DFT results

crystal	case	method	remark	result
bare Ru(0001)	reaction Ru(tmm)(CO)3 → Ru(tmm)(CO)2* + CO* (Ru(tmm)(CO)3 = tricarbonyl(trimethylenemethane)ruthenium) at a full inhibitor layer of dichlorodimethylsilane (bound by SiMe2Cl2 → SiC2H5Cl2* + ½ H2; 2.5 per nm²), less one molecule per cell,, 1.57 nm² cell	r2SCAN+rVV10	the inhibitors move aside, over an unknown barrier	qB(reacting C, TS) from Bader charge analysis 0.76 e
bare W(110)	reaction C8H20NSi* + H2O → SiMe2(nBu)(NMe2) + OH* at a full inhibitor layer of butyl(dimethylamino)dimethylsilane (bound by SiMe2(nBu)(NMe2) → SiC8H20N* + ½ H2; 2.0 per nm²), 1.48 nm² cell	r2SCAN+rVV10	-	qB(reacting C, TS) from Bader charge analysis -1.20 e; qB(reacting N, TS) from Bader charge analysis -1.46 e; qB(reacting O, TS) from Bader charge analysis -1.25 e; qB(reacting H, TS) from Bader charge analysis 0.49 e
bare Cu(111)	reaction Hf(OiPr)4 → C12H27HfO4* + H* (by C-H scission; Hf(OiPr)4 = tetraisopropoxohafnium) at a full inhibitor layer of acetic acid (bound by AcOH → C2H3O2* + ½ H2; 6.7 per nm²), 1.48 nm² cell	r2SCAN+rVV10	the inhibitors move aside, over an unknown barrier	qB(reacting C, TS) from Bader charge analysis 0.69 e; qB(reacting H, TS) from Bader charge analysis -0.24 e